[GGA-PBEsol] VSi2 [P6222], randomly placed Si vacancies, 3.2 per 100 lattice sites, or 5% of the Si sites: typical V–V nearest-neighbor distance = 3.04 Å, typical nearest-neighbor distance from V to Si = 2.46 Å, typical Si–Si nearest-neighbor distance = 2.46 Å
[GGA-PBEsol] Al3V [I4/mmm], antisite disorder, D022 structure, long-range order parameter 0.75, where 1 is ordered and 0 random: typical V–V nearest-neighbor distance = 2.81 Å, typical nearest-neighbor distance from V to Al = 2.64 Å, typical Al–Al nearest-neighbor distance = 2.66 Å